## C4HfSi2Ta (P3m1), (11-20) surface, 6.5 Å film
PBEsol results
electron affinity χ: 3.40 eV

## CsMgTe2Tl (C2/m), (0 1 0) surface, 7.0 Å film
PBEsol results
electron affinity χ: 2.35 eV

## LiO6Si2V clinopyroxene (C2/c), (0 0 1) surface, 9.9 Å film
HISS results
remark: doubtful: this k-mesh is coarse for a metal
electron affinity χ: 3.89 eV

## CdSe (Pmmn), (1 0 0) surface, 4.3 Å film
PBEsol results
electron affinity χ: 3.93 eV
experiment: CdSe (P63mc): electron affinity = 4.95 eV (approximate value)

## NaHS (R3m), (11-20) surface, 19.9 Å film
MVS results
electron affinity χ: 1.43 eV

## LaBiO3 (Pnma), (100) surface, 6.5 Å film
PBEsol results
electron affinity χ: 2.90 eV

## AcOBr (P4/nmm), (101) surface, 11.1 Å film
LDA results
electron affinity χ: 1.47 eV

## Cd4S3Te (Cm), (010) surface, 6.4 Å film
r2SCAN results
electron affinity χ: 3.79 eV